DFT results

AuOs3O9 (P6/mmm) / DFT-r2SCAN / calculated band gap 0.00 eV
Nb3Be2 (P4/mbm) / DFT-r2SCAN / ΔEf -0.15 eV per atom
NaAuTe4 (P21/c) / r²SCAN+rVV10 / ΔEf -0.25 eV per atom
BaCaLaRuO6 (P21) / DFT-r2SCAN / ΔEf -2.60 eV per atom
BeAl2C2 (Pnma), compare: mixture / RPBE / GGA-RPBE atomic volume 10.36 Å³ per atom / RPBE enthalpy of formation ΔHf at 0 K -0.074 eV per atom
LuNiGa (Imm2) / DFT-r2SCAN / net magnetic moment μ 0.00 μB per atom
V2NiGa (Ama2) / DFT-r2SCAN / ΔEf -0.22 eV per atom
CsSrScBr6 (I-4) / GW (G0W0@r²SCAN) / calculated band gap 6.05 eV